[PBEsol on HSE06 geometries] monoclinic HfO2, substitutional niobium on the hafnium site, charge 0, spin 1/2, about C1 symmetry, nucleus: Nb with 7 O at 2.00 to 2.26 Å, part of the defect and with the most spin (remark: not checked against measurements): C_Q(⁹³Nb) = 110 MHz